BiCa2Br [R-3m] by optB88-vdW -> volume 33 Å³ per atom